DFT results

PtCu₁₅ [P-6m2] by optB88-vdW (remark: doubtful: it includes the strain energy of another functional's geometry) => formation energy 0.00 eV/atom
RbSmO₂ [R-3m], +1.5% [0001] uniaxial strain, lateral dimensions fixed by hybrid DFT (HSE06) => largest spin moment on one atom 5.005 μB
TiMoCu₄Ag₂ [P-4m2] by DFT (r2SCAN) => density of states within about 0.2 eV of the Fermi level 0.678 states/eV per atom, spin polarisation near the Fermi level -22.77 %, largest spin moment on one atom 2.136 μB
AgFe₂GaTe₄ [P1] by DFT (PBEsol) (remark: not the ground state) => volume 27.5 Å³/atom
CsKNH₅ [Cm] by SCAN => calculated band gap 3.59 eV
Nb₅Al₂C₂N [R-3m] by r²SCAN+rVV10 => density of states within about 0.2 eV of the Fermi level 0.255 states/eV per atom
C12H14N4O6Zn [P-1], at 2 GPa by HSE06+D3(BJ) => calculated band gap 3.93 eV
C₄₂F₂₈ [P-1] by SevenNet-0+D3(BJ) (machine-learned potential) (remark: doubtful: it relaxed to a cell whose proportions differ from the given one's by over 8%) => bulk modulus 9 GPa
VW7 [P4/mmm] by DFT (PBEsol) => volume 15.3 Å³/atom
Hf₄FeCu₃ [P4/mmm] by DFT (PBEsol) (remark: without LO-TO splitting) => highest zone-center phonon 205 cm-1
ZrAu7 [Fm-3m] by DFT (LDA) => Poisson's ratio (Hill average) 0.395, longitudinal speed of sound in a polycrystal 3.823 km/s, transverse speed of sound in a polycrystal 1.593 km/s, elastic Debye temperature 208.3 K
Zr2Cr2AlC3 [P63/mmc], on the lattice of Ti2Cr2AlC3 by DFT (PBEsol) => density of states within about 0.4 eV of the Fermi level 0.550 states/eV per atom
K2IrBr5 [P4/mmm] by DFT (PBEsol) => calculated band gap 0.00 eV
Ga₂TeS [P-3m1] by B1WC => calculated smallest direct gap 0.808 eV
Ca₂Ni₂O₅ [P4/mmm] by AM05 => density of states within about 0.2 eV of the Fermi level 0.742 states/eV per atom
InGa₇Se₇S [P3m1], under 6 GPa by DFT (LDA) => electron effective mass 0.33 m_e
FeCu₂Al₄ [R-3m] by DFT (r2SCAN) => volume 13.5 Å³/atom
YRh₂Al₂ [I4/mmm] by MACE-MPA-0 (machine-learned potential) => lowest optical phonon at the zone centre (negative if imaginary) 96.72 cm⁻¹
GeSi7 [Cm], +0.8% biaxial strain in the (010) plane by DFT (PBEsol) (remark: doubtful) => electron effective mass 0.27 m_e
MoB [I4₁/amd], -4.5% [001] uniaxial strain, lateral dimensions fixed by optB88-vdW => density of states within about 0.2 eV of the Fermi level 0.322 states/eV per atom
Cd₂Zn₃Se₅ [I-4m2], (001) in-plane biaxial strain of +1.2% by Stillinger-Weber (force field) => energy relative to the unstrained cell 2.304 meV/atom, mean in-plane stress, positive in tension 1.231 GPa
Ti₅Ni₃ [P4/mmm], (001) in-plane biaxial strain of +2.4% by DFT (PBEsol) => density of states within about 0.2 eV of the Fermi level 1.101 states/eV per atom, energy relative to the unstrained cell 4.629 meV/atom, mean in-plane stress, positive in tension 2.642 GPa
PtAg3Au3In5 [P3m1] by WC => density of states within about 0.4 eV of the Fermi level 0.394 states/eV per atom
Ti8SiGeC4S2 [Imm2], at 16 GPa by PET-MAD-S 1.6 (machine-learned potential) => volume 11.7 Å³/atom
RhSn₂ [Fddd] by MACE-MPA-0 (machine-learned potential) => formation energy -0.37 eV/atom
C₇H₈N₄Te [P2₁], under 3 GPa by r²SCAN+D3(BJ) (remark: doubtful: the cell isn't fully relaxed) => electron effective mass 2.77 m_e
BaNbP₂O₈ [P-3m1], strained +3.38% in shear between [0001] and [1-100] by rSCAN (remark: doubtful: a missing or small moment may come from starting with too little spin, or none) => density of states within about 0.4 eV of the Fermi level 0.385 states/eV per atom
Au₃Ni₅ [I-4m2], ferromagnetic by r²SCAN+rVV10 => density of states within about 0.4 eV of the Fermi level 1.118 states/eV per atom, spin polarisation near the Fermi level -70.82 %, largest spin moment on one atom 0.704 μB
Ti₂MnIn [P4/mmm] by MACE-MPA-0 (machine-learned potential) (remark: doubtful: it relaxed to a cell whose proportions differ from the given one's by over 8%) => formation energy -0.24 eV/atom
CoCu₃Al₆ [P3m1], uniaxial strain ε = -1% along [1-100] by MACE-MPA-0 (machine-learned potential) => volume 14.3 Å³/atom
NbRu₅PtAl₅ [I-4m2] by DFT (r2SCAN) => bulk modulus 228 GPa
CoRuAl [P3m1], constrained to the CoAgAl lattice by DFT (r2SCAN) (remark: doubtful) => bulk modulus 112 GPa